{"compound": "Rh2Ge", "space_group": "Pnma, No. 62", "method": "r2SCAN", "total magnetic moment per atom [μB per atom]": 0.00}
{"compound": "Sc4BiS2", "space_group": "Cmcm, No. 63", "method": "r²SCAN+rVV10", "total magnetic moment per atom [μB per atom]": 0.00}
{"compound": "HfPt6Sn", "space_group": "P4/mmm", "method": "r2SCAN", "total magnetic moment per atom [μB per atom]": 0.00}
{"compound": "La36Mo5SeO72", "space_group": "P-1, No. 2", "method": "r2SCAN", "total magnetic moment per atom [μB per atom]": 0.00}
{"compound": "LiZr2N3", "space_group": "Cmcm, No. 63", "method": "r2SCAN", "total magnetic moment per atom [μB per atom]": 0.00}
{"compound": "La2Ni2Ag", "space_group": "Cmmm", "method": "r2SCAN", "total magnetic moment per atom [μB per atom]": 0.00}
{"compound": "Ca2Ni2Zn", "space_group": "Immm, No. 71", "method": "r²SCAN+rVV10", "total magnetic moment per atom [μB per atom]": 0.00}
{"compound": "PuNi2Si2", "space_group": "I4/mmm", "method": "r²SCAN+rVV10", "total magnetic moment per atom [μB per atom]": 0.00}
{"compound": "In2SnS", "space_group": "I-42d, No. 122", "method": "HSE06+D3", "total magnetic moment per atom [μB per atom]": 0.00}
{"compound": "ScZr2N3", "space_group": "Immm", "method": "r2SCAN", "total magnetic moment per atom [μB per atom]": 0.00}
{"compound": "Ta2Pd", "space_group": "Fmmm, No. 69", "method": "r²SCAN+rVV10", "total magnetic moment per atom [μB per atom]": 0.00}
{"compound": "Sc3Ge", "space_group": "P42/n, No. 86", "method": "r²SCAN+rVV10", "remark": "the magnetic order is undecided", "total magnetic moment per atom [μB per atom]": 0.36}
{"compound": "chalcopyrite BeSiAs2", "method": "r²SCANh", "total magnetic moment per atom [μB per atom]": 0.00}
{"compound": "SrCuF4", "space_group": "I4/mcm, No. 140", "method": "r2SCAN", "total magnetic moment per atom [μB per atom]": 0.00}
{"compound": "Sc2TiO5", "space_group": "Cmc21, No. 36", "method": "r²SCAN+rVV10", "total magnetic moment per atom [μB per atom]": 0.00}
{"compound": "AgSc7Hf16N16", "space_group": "Fmmm", "method": "PBEsol", "total magnetic moment per atom [μB per atom]": 0.00}
{"compound": "Ru16SnSi15", "space_group": "Fm-3m, No. 225", "method": "r2SCAN", "total magnetic moment per atom [μB per atom]": 0.00}
{"compound": "InAsSe3", "space_group": "Cmc21", "method": "rev-vdW-DF2", "total magnetic moment per atom [μB per atom]": 0.00}
{"compound": "HoSbTe3", "space_group": "R-3m, No. 166", "method": "r²SCAN+rVV10", "remark": "4f moments left out", "total magnetic moment per atom [μB per atom]": 0.00}
{"compound": "ScAlB4", "space_group": "P6/mmm, No. 191", "method": "r²SCAN+rVV10", "total magnetic moment per atom [μB per atom]": 0.00}
{"compound": "Co4Ga13", "space_group": "C2/m, No. 12", "method": "r2SCAN", "total magnetic moment per atom [μB per atom]": 0.00}
{"compound": "FeCo2", "space_group": "P4/mmm", "method": "r2SCAN", "total magnetic moment per atom [μB per atom]": 2.21}
{"compound": "AsTeSe", "space_group": "C2/m, No. 12", "method": "r2SCAN", "total magnetic moment per atom [μB per atom]": 0.00}
{"compound": "Sr2ZnP2", "space_group": "Cmc21, No. 36", "method": "HSEsol", "total magnetic moment per atom [μB per atom]": 0.00}
{"compound": "Bi3B5O12", "space_group": "Pnma, No. 62", "method": "r²SCAN+rVV10", "total magnetic moment per atom [μB per atom]": 0.00}
{"compound": "N2S3O5", "space_group": "P21/c, No. 14", "method": "r²SCAN+rVV10", "total magnetic moment per atom [μB per atom]": 0.00}
{"compound": "Os3Te8", "space_group": "R-3, No. 148", "method": "r²SCAN+rVV10", "total magnetic moment per atom [μB per atom]": 0.00}
{"compound": "ScCuSi", "space_group": "Pnma", "method": "r2SCAN", "total magnetic moment per atom [μB per atom]": 0.00}
{"compound": "Y36CrW5O72", "space_group": "P-1, No. 2", "method": "r2SCAN", "total magnetic moment per atom [μB per atom]": 0.00}
{"compound": "Ag8InGa7Te8S8", "space_group": "P1, No. 1", "method": "HSEsol", "total magnetic moment per atom [μB per atom]": 0.00}
{"compound": "Fe2ScSe4", "space_group": "P-1, No. 2", "method": "r2SCAN", "total magnetic moment per atom [μB per atom]": 0.00}
{"compound": "PbCu2HgTeS3", "space_group": "Cm", "method": "r2SCAN", "total magnetic moment per atom [μB per atom]": 0.00}